DFT results

1,3-CHD* → cyclo[CH<sub>2</sub>CHCHCHCHCH]* + H* on the Ru(0001) surface, chd: 1,3-cyclohexadiene by rev-vdW-DF2 (remark: this method missed its lab check) → activation energy from the adsorbed reactant 0.02 eV, apparent activation energy relative to the gas-phase reactant -2.46 eV